Simulation summary

amorphous InGaZnO4 (cooled at 270 K/ps), O atom (neighbours Ga at 1.85 Å (which has 4 O), Ga at 1.89 Å (4 O), In at 2.09 Å (5 O)), defect-free, quenched sample 6, 1 eV broadening, energy scale calibrated to ZnO's measured peak | LAK with a full core hole on r2SCAN geometries (remark: such values missed their lab check; a learned potential made the glass) | rising-edge energy at 0.25 Mb in the O K-edge absorption spectrum 532.41 eV | normalized first moment of the O K-edge XAS spectrum over 528–548 eV 538.78 eV | O K-edge XANES peak energy (peak 1 of 3) 534.5 eV | E_peak (O K-edge XAS, 2nd of 3 peaks) 542.2 eV | O K-edge absorption peak energy (3rd of 3 peaks) 544.0 eV